| compound | symmetry | system | functional | remark | result | measured |
|---|---|---|---|---|---|---|
| cubic ordered ZnTe0.25S0.75 | P-43m | - | DFT-PBE | - | volume 22.4 Å³ per atom | - |
| orthorhombic Ag2NiSn | Pmn2_1 | (100) slab, 6.8 Å thick | DFT-PBEsol | - | density of states within about 0.2 eV of the Fermi level 0.567 states/eV per atom | - |
| orthorhombic ordered Cd0.5Mg0.5BrI | Pmm2 | substitutional sulfur on the iodine site (next to 2 Cd), substituted fraction x = 1/8 | PBE+D3(BJ) | - | net spin moment of the cell 0.985 μB; largest spin moment on one atom 0.437 μB | - |
| triclinic SiO2 | P1 | neutral interstitial fluorine atom, supercell of 24 atoms, under oxygen-rich conditions | DFT-PBE | doubtful: it includes the strain energy of another functional's geometry | formation energy -0.20 eV | - |
| ZnPtAs2 | R3m | - | DFT-PBE | - | density of states within about 0.2 eV of the Fermi level 0.533 states/eV per atom; mean Fermi velocity 5.668 10⁵ m/s | - |
| TiWSi4 | F222 | - | rev-vdW-DF2 | - | density of states within about 0.2 eV of the Fermi level 0.326 states/eV per atom | - |
| full-Heusler LiIrGa2 | - | (110) slab, 8.5 Å thick | DFT-PBEsol | - | density of states within about 0.2 eV of the Fermi level 0.404 states/eV per atom | - |
| monoclinic Fe5Co2Ni3 | P2/m | (110) slab, 6.4 Å thick | EAM (force field) | - | surface energy 1.87 J/m² | - |
| trigonal SnSi2Ge3 | P3m1 | (11-20) slab, H-terminated 8.0 Å slab | DFT (LDA) | - | ionization energy 4.64 eV | - |
| tetragonal SrPd2Ge2 | I4/mmm | - | PET-OMAD-S (machine-learned potential) | - | formation energy -0.74 eV per atom | - |
| orthorhombic Cd2ZnSeTe2 | Imm2 | - | DFT-PBEsol | - | formation energy -0.43 eV per atom | - |
| monoclinic Ti4HfRuC2N4 | C2 | - | DFT (r2SCAN) | - | energy of mixing from Ti2HfCN2 and Ti2RuCN2 in the Imm2 structure 49.09 meV/atom | - |
| monoclinic SnPtS2Se2 | C2/m | ultrathin sheet, number of layers: 1 | HSE06@PBE | - | electron affinity 4.49 eV | - |
| rhombohedral CoNiSi4 | R-3m | (11-20) slab, 5.7 Å thick | DFT-PBEsol | - | density of states within about 0.2 eV of the Fermi level 0.581 states/eV per atom | - |
| trigonal GaAl2Sb3 | P3m1 | - | HSE06@PBE | - | calculated widest gap near the Fermi level 1.150 eV; calculated gap between filled and empty levels 1.150 eV | - |
| monoclinic SnCSi10 | Cm | - | DFT-PBE | - | calculated band gap 0.00 eV | - |
| rhombohedral Sn2SO3 | R-3m | neutral sulfur on the tin site (6-fold site), relative to the pure elements, supercell of 24 atoms | SCAN | doubtful: it includes the strain energy of another functional's geometry | formation energy 4.27 eV | - |
| Na2Au3 | - | (100)-oriented film, roughly 7 Å in thickness, outermost Au sites occupied by Ni | DFT-PBE | - | spin polarisation near the Fermi level -82.22 %; largest spin moment on one atom 0.755 μB | - |
| monoclinic HfTi5N6 | C2/m | (100) slab, 19.4 Å thick | DFT (r2SCAN) | - | work function 2.73 eV | - |
| 1T-CrTe2 | P-3m1 | sheet, 4 layers | DFT-PBEsol | - | density of states within about 0.2 eV of the Fermi level 0.546 states/eV per atom; spin polarisation near the Fermi level 51.75 %; largest spin moment on one atom 2.696 μB | - |
| rhombohedral Pd6TeSe5 | R32 | - | DFT (r2SCAN) | doubtful: it includes the strain energy of another functional's geometry | energy of mixing from PdSe and PdTe in the P63/mmc structure 7.795 meV/atom | - |
| NaCl-type BaS | - | - | hybrid DFT (HSE06) | - | calculated band gap 3.09 eV | band gap 3.8 eV (rock salt) |
| cubic Hf4C3N | Pm-3m | neutral hafnium monovacancy (next to 6 C), 32-site supercell | DFT-PBE | - | density of states within about 0.4 eV of the Fermi level 0.247 states/eV per atom | - |
| trigonal TiMoN2 | P-3m1 | (10-10) slab, 7.4 Å thick | PET-OMat-S (machine-learned potential) | - | surface energy 1.68 J/m² | - |